PET-OMAD-S+D3(BJ) (machine-learned potential) gives a sheet of InGaTe2 (Pm) (1 layer) an energy of cleavage of 0.50 J/m². DFT (LDA) gives the (0001) facet of yttrium sesquioxide (Y2O3) (No. 167) (10.1 Å film) an EA of 1.38 eV. Experimentally, Y2O3 (Ia-3) has an electron affinity of 1.84 eV.